DFT results

Within r2SCAN, monoclinic Cs2S2O3·H2O (C2/m, monoclinic) is found to have a cell volume per atom of 18.4 Å³/atom.